Simulation summary

Compound & Case & Method & Remark & Forward barrier from the adsorbed state [eV] & E$_{TS}$ relative to the separated reactants [eV] \\
\hline
α-cristobalite SiO$_{2}$(101) with a single-silanol surface concentration of 4.9 × 10¹⁴ cm⁻² & reaction O-Zr(C5H5)(NMe2)2* + H2 → O-ZrH(C5H5)(NMe2)* + HNMe2 (co-reactant's ligand exchange; following O-H* + ZrCp(NMe2)3 → O-Zr(C5H5)(NMe2)2* + HNMe2; the grafted Zr is bonded to one O of the surface), 1.63 nm² cell & r2SCAN+rVV10 & this method missed its lab check on barriers & 0.99 & 0.90 \\